BiAlO3 (P4mm) by r²SCAN+D3(BJ)-ATM -> volume per atom 11.7 Å^3/atom
Ba3SrTaNbO9 (P3m1) by r²SCAN -> lattice parameter along the a axis 5.961 Å, cell length c 7.606 Å, ρ_calc 6.510 g/cm³, average nearest-neighbour interatomic distance 2.173 Å, mean Ba–neighbor distance (9 nearest neighbors) 2.946 Å
CdHg3Zn2Se6 (P3m1) by GGA-PBEsol (remark: doubtful) -> c-axis component of the lattice thermal conductivity tensor at 300 K 0.663 W/(m K)
CaRuN (P42/mmc) by SCAN+rVV10 -> near-Fermi-level density of states (DOS, window half-width ≈ 0.2 eV) 0.521 states/eV per atom
CoNi3Si8 (Pm-3m), -2.25% uniaxial strain along [110] by BEEF-vdW -> volume per atom 13.1 Å^3/atom
Ti4CoNi7 (P2/m) by PET-OMat-S (machine-learned potential) -> bulk modulus B 186 GPa
Pd2AuSn2 (P3m1) by SOGGA -> volume per atom 18.9 Å^3/atom
Na2NiPd2Se4 (Fmmm) by GGA-PBEsol -> enthalpy of formation -0.55 eV atom⁻¹
ZrCu2Ga (P4/mmm) by LDA -> near-Fermi-level density of states (DOS, window half-width ≈ 0.2 eV) 0.846 states/eV per atom, average electron speed at the Fermi level 3.721 10⁵ m/s
VSnS2Se2 (Pm), under 6 GPa pressure by r²SCAN+D3(BJ) -> computed bandgap energy 0.00 eV
Cd2BeS2Te (I-4m2) by GGA-PBEsol -> Debye temperature ΘD from the average sound velocity 219.7 K
ZnYScAl (F-43m) by r²SCAN -> near-Fermi-level density of states (DOS, window half-width ≈ 0.2 eV) 0.555 states/eV per atom, average electron speed at the Fermi level 3.940 10⁵ m/s, unscreened plasma energy averaged over polarisation directions 3.426 eV, ρ0λ averaged over transport directions 18.09 10⁻¹⁶ Ω m²